Crystal  Space group  Case  Functional  Result
L12 TiIr3  -  +1% isotropic strain within the (001) plane  OFR2  density of states within about 0.2 eV of the Fermi energy 0.688 states/eV per atom; Fermi-surface average of vF 4.753 10⁵ m/s; energy difference ΔE with respect to the unstrained lattice 3.949 meV/atom; average of the two in-plane principal stresses (tension taken as positive) 4.556 GPa
HfFeGa5  P4/mmm  -  HSE12s  density of states within about 0.2 eV of the Fermi energy 0.263 states/eV per atom
YNi4Sn  Cmmm  -  OFR2  density of states within about 0.2 eV of the Fermi energy 0.773 states/eV per atom
PtPd2Cd  P4/mmm  -  r2SCAN meta-GGA  density of states within about 0.2 eV of the Fermi energy 0.832 states/eV per atom